Within vdW-DF3-opt1, AuCu2Li (space group I-4m2) (+2.4% equibiaxial strain in (110)) is found to have an electronic DOS in a window of about ±0.2 eV centered on the Fermi energy of 0.262 states/eV per atom, an average Fermi velocity of 9.848 10⁵ m/s, a ΔE vs. the undeformed cell of 7.948 meV per atom and a mean in-plane stress σ_∥ (positive = tensile) of 4.662 GPa.
Within optB88-vdW, RbAuF6 (space group R-3m) is found to have an average volume per atom of 16.4 A^3/atom.
Within DFT (r2SCAN), Cu6Hf2TaAs6 (space group P-31m) is found to have an E_form of -0.35 eV/atom.
ordered In0.375Ga0.625Se0.625S0.375 (space group P3m1) (-1.5% equibiaxial strain in (0001)) was studied in r2SCAN+D3(BJ), where its m_e* equals 0.18 m_e.